beta′-MoO3 in P2_1/c, monoclinic | G₀W₀@r2SCAN, before the exciton | theoretical QP gap Eg (G₀W₀, no e–h interaction): 3.08 eV